Crystal & Space group & Case & Functional & Remark & Result \\
\hline
Ba2CuAgCd2S5 & Cm & +2.25% biaxial strain in the (001) plane & r2SCAN+D3(BJ)-ATM & - & calculated minimum direct band gap 1.253 eV \\
Ni3S & Cmcm & - & MN12-SX & - & calculated bandgap energy 0.00 eV \\
Ti4PAsBiSb & P2/m & - & r²SCAN & - & ΔHf -0.76 eV atom⁻¹ \\
chalcopyrite copper gallium sulfide & I-42d & - & MS-B86bl & doubtful: it includes the strain energy of another functional's geometry & ΔHf -0.48 eV atom⁻¹ \\